InAlS2 (space group C2/m) / r2SCAN+rVV10 / smallest separation between any indium atom and another atom 2.707 Å